First-principles data

When a BP/MoSSe bilayer with BP on top and MoSSe ordered Se-Mo-S from the bottom, in AbA Ca stacking (anion positions in capital letters, lowest plane first, strained to remove the lattice mismatch) is calculated with DFT-LDA (remark: not checked against measurements), the ΔE relative to AbA Bc stacking is 43.59 meV per unit cell, the spacing of the atomic planes bounding the van der Waals gap is 3.467 Å, the dipole potential step (upper vacuum relative to lower vacuum) is -473.6 mV and the rigid-layer LBM frequency is 47.9 cm⁻¹.